crystal, system, method, remark, "Ga 1s binding energy shift without final-state effects, relative to the Ga average in the defect-free film [eV]", "Ga 1s BE shift (initial state only, same atom, defective minus pristine) [eV]"
low-density amorphous InGaZnO4 (4.75 g/cm³), "Ga atom (bonded to 5 O; to 4 O without the defect; 2.87 Å from the defect) at interstitial H (charge -1; as a hydroxyl; nearest metals Zn at 2.3 Å, In at 2.6 Å, In at 2.7 Å, In at 2.8 Å and Ga at 2.9 Å)", r2SCAN, "not checked against measurements; a learned potential made the glass; metals trap two of the electrons, and in HSE06 such forms are almost never as stable as charge +1; includes a lasting rearrangement of the glass; without the cell's charged background, about 0.2 eV higher per unit of positive charge; with the core hole its sign may differ", 0.47, -0.14